First-principles data

cubic Al₃GaP₄ (P-43m), Fᵢ center, an ordered alloy | HSE06 | d_min(F–P), q = +1 1.75 Å